Compound & Symmetry & Theory & Result \\
\hline
V$_3$B$_2$ & P4/mbm & rev-vdW-DF2 & shortest B-B distance 1.784 Å; shortest B-V distance 2.266 Å; shortest V-V distance 2.579 Å \\
Nb$_3$B$_4$ & Immm & rev-vdW-DF2 & shortest B-B distance 1.809 Å; shortest B-Nb distance 2.374 Å; shortest Nb-Nb distance 2.921 Å \\